Simulation summary

Calculations on As substituting for In in In2S3 in R-3c (1 in 12) with PET-OMat-S (machine-learned potential) yield a substitutional energy of 1.48 eV.